DFT results

| compound | case | method | nearest-neighbor Ag-O distance (charge state +3) [Å] | nearest-neighbor Ag-O distance (charge state +2) [Å] | nearest-neighbor Ag-O distance (charge state +1) [Å] | nearest-neighbor Ag-O distance (charge state -1) [Å] |
|---|---|---|---|---|---|---|
| monoclinic zirconia | interstitial silver atom (Ag_i) | DD-RSH-CAM | 1.94 | 2.05 | 2.14 | 2.13 |